First-principles data

We ran HISS on orthorhombic TaRuNiCu (space group Pmmm, #47) ((001) biaxial strain, ε = -2.4%) and found that its lowest zone-center optical phonon frequency (negative if imaginary) is 119.5 cm-1.
When Na3Ta2NbO9 (space group Cmmm) is calculated with PBEsol, the lowest zone-center optical phonon frequency (negative if imaginary) is -122.9 cm-1, the mean electronic dielectric constant ε∞ is 5.491 and the directionally averaged long-wavelength refractive index is 2.343.
When tetragonal BaCaF2Br2 (space group P4mm, #99) is calculated with PET-MAD-S 1.6 (machine-learned potential), the lowest zone-center optical phonon frequency (negative if imaginary) is 76.62 cm-1, the directionally averaged lattice thermal conductivity κL at 300 K is 1.033 W/(m K), the lattice thermal conductivity perpendicular to the c axis at 300 K is 1.277 W/(m K), the κL along the c axis at 300 K is 0.543 W/(m K) and the Tr(κL)/3 at 300 K with zero isotopic mass variance is 1.034 W/(m K).
When cubic Mg2Sc6O (space group Fm-3m, #225) is calculated with r2SCAN, the lowest zone-center optical phonon frequency (negative if imaginary) is 62.31 cm-1.
When orthorhombic V2PdSi2 (space group Immm, #71) (cell parameters taken from Ti2PdSi2) is calculated with r2SCAN, the lowest zone-center optical phonon frequency (negative if imaginary) is 86.66 cm-1.
When trigonal MoCdInF6 (space group P312, #149) is calculated with PBEsol, the lowest zone-center optical phonon frequency (negative if imaginary) is 53.92 cm-1.
We ran PBEsol on trigonal HfZr2SnC4 (space group P3m1, #156) and found that its lowest zone-center optical phonon frequency (negative if imaginary) is 60.82 cm-1.
When tetragonal InVO4 (space group I4_1/a, #88) is calculated with r2SCAN, the lowest zone-center optical phonon frequency (negative if imaginary) is 131.2 cm-1.
We ran BEEF-vdW on cubic LiPd2Sn (space group Fm-3m, #225) (cell parameters taken from ZrPd2Sn) and found that its lowest zone-center optical phonon frequency (negative if imaginary) is 68.64 cm-1.
We ran r2SCAN on orthorhombic CdMg3Se4 (space group Pmm2, #25) and found that its lowest zone-center optical phonon frequency (negative if imaginary) is 47.74 cm-1, its mean electronic dielectric constant ε∞ is 4.682 and its directionally averaged long-wavelength refractive index is 2.164.
We ran PBEsol on Ni2CuGa (space group P4/mmm) (+6.75% shear strain between [110] and [001]) and found that its lowest zone-center optical phonon frequency (negative if imaginary) is 157.6 cm-1.
When trigonal GaBP2 (space group P3m1, #156) (-1% [1-100] uniaxial strain) is calculated with PBEsol, the lowest zone-center optical phonon frequency (negative if imaginary) is 113.3 cm-1.
We ran EAM (force field) on hexagonal Ti2PtCuAl2 (space group P-6m2, #187) and found that its lowest zone-center optical phonon frequency (negative if imaginary) is -50.84 cm-1.
We ran PBEsol on cubic pyrochlore Ca2Ta2O7 (-4.5% [111] uniaxial strain) and found that its lowest zone-center optical phonon frequency (negative if imaginary) is 25.80 cm-1, its mean electronic dielectric constant ε∞ is 4.970, its directionally averaged long-wavelength refractive index is 2.229 and its birefringence Δn (ne − no) is -0.029.
When trigonal PbRuTeO6 (space group P312, #149) is calculated with PBEsol, the lowest zone-center optical phonon frequency (negative if imaginary) is 79.77 cm-1.
We ran MACE-MPA-0+D3(BJ) (machine-learned potential) on SiCl3Br (space group Pmn21) and found that its lowest zone-center optical phonon frequency (negative if imaginary) is 12.85 cm-1.
We ran PBEsol on tetragonal Rb2Na2SeTe (space group P4mm, #99) and found that its lowest zone-center optical phonon frequency (negative if imaginary) is 53.41 cm-1, its mean electronic dielectric constant ε∞ is 4.202 and its directionally averaged long-wavelength refractive index is 2.050.
We ran MACE-MPA-0 (machine-learned potential) on orthorhombic V5Pd (space group Cmmm, #65) (cell parameters taken from Nb5Pd) and found that its lowest zone-center optical phonon frequency (negative if imaginary) is 40.87 cm-1.
When LaScIn2O6 (space group R-3) (+1.6% uniaxial strain along [11-20], other dimensions held) is calculated with r2SCAN, the lowest zone-center optical phonon frequency (negative if imaginary) is 102.1 cm-1, the mean electronic dielectric constant ε∞ is 3.892 and the directionally averaged long-wavelength refractive index is 1.973.
We ran r2SCAN on tetragonal CdCo2P2 (space group I4/mmm, #139) (+1.5% biaxial strain parallel to (100), zero out-of-plane strain) and found that its lowest zone-center optical phonon frequency (negative if imaginary) is 104.8 cm-1.
We ran MACE-MPA-0 (machine-learned potential) on tetragonal GdCuOSe (space group P4/nmm, #129) (under uniaxial strain of +2.25% in the [100] direction, other dimensions fixed) and found that its lowest zone-center optical phonon frequency (negative if imaginary) is 33.49 cm-1.
When monoclinic Na2NiZnO4 (space group P2/m, #10) (+2.4% [100] uniaxial strain) is calculated with PET-MAD-S 1.6 (machine-learned potential), the lowest zone-center optical phonon frequency (negative if imaginary) is 121.5 cm-1.
When Ca2Pt3Rh (space group R-3m) is calculated with PBEsol, the lowest zone-center optical phonon frequency (negative if imaginary) is 78.06 cm-1, the e-ph resistivity at 300 K (I ∥ ab) is 15.81 uOhm cm, the phonon resistivity ρph parallel to c at T = 300 K is 15.50 uOhm cm, the total EPC strength λ is 0.207 and the electron mean free path λ (300 K) is 12.00 nm.
When hexagonal BaCdPH (space group P6_3mc, #186) is calculated with r2SCAN, the lowest zone-center optical phonon frequency (negative if imaginary) is 60.42 cm-1, the mean electronic dielectric constant ε∞ is 7.597 and the directionally averaged long-wavelength refractive index is 2.756.
When cubic LuSc3N4 (space group P-43m, #215) is calculated with PET-MAD-S 1.6+D3(BJ) (machine-learned potential), the lowest zone-center optical phonon frequency (negative if imaginary) is 159.9 cm-1, the directionally averaged lattice thermal conductivity κL at 300 K is 31.52 W/(m K) and the Tr(κL)/3 at 300 K with zero isotopic mass variance is 31.54 W/(m K).
We ran HSE12s on rhombohedral Ga2Al3As2Sb3 (space group R3m, #160) (at p = 1.5 GPa) and found that its lowest zone-center optical phonon frequency (negative if imaginary) is 38.22 cm-1.
We ran PBEsol on rhombohedral Hg2Cd3S4Se (space group R3m, #160) and found that its lowest zone-center optical phonon frequency (negative if imaginary) is 20.69 cm-1.
We ran PET-OMAD-S (machine-learned potential) on orthorhombic VGa (space group Cmmm, #65) and found that its lowest zone-center optical phonon frequency (negative if imaginary) is 187.6 cm-1.
We ran PET-OMAD-S (machine-learned potential) on tetragonal TaNbCo4Al6 (space group I4/mmm, #139) ((100) biaxial strain, ε = +1%) and found that its lowest zone-center optical phonon frequency (negative if imaginary) is 113.5 cm-1.
We ran PBEsol on Pt2GaSi (space group P4/mmm) and found that its lowest zone-center optical phonon frequency (negative if imaginary) is 39.00 cm-1.
We ran MACE-MPA-0 (machine-learned potential) on trigonal CaCo2O6 (space group P-31m, #162) (cell parameters taken from CaIr2O6) and found that its lowest zone-center optical phonon frequency (negative if imaginary) is -188.8 cm-1.
We ran HSEsol on tetragonal W2SiP (space group P4mm, #99) and found that its lowest zone-center optical phonon frequency (negative if imaginary) is 165.8 cm-1.